DFT results

Compound	Space group	Functional	Bulk modulus [GPa]
TiCoCuAl	P4mm	SevenNet-0 (machine-learned potential)	144